First-principles data

r²SCAN predicts that the (0001) surface of hcp Ru in P63/mmc (ending in Ru over Ru) has a surface energy of 2.84 J/m2.

r²SCAN gives the (110) surface of Cu2SiSe2S in No. 36 (SiSeS termination above Cu) a surface energy of 0.35 J/m2.

r²SCAN+rVV10 predicts that the (10-1) surface of Ca2Zn2Bi3 in C2/m (ending in Zn over CaBi2) has a surface energy of 0.56 J/m2.

r²SCAN gives the (010) surface of Ca2PtRhO6 in No. 12 (Ca2PtRhO6 termination above Ca2PtRhO6) a surface energy of 2.09 J/m2.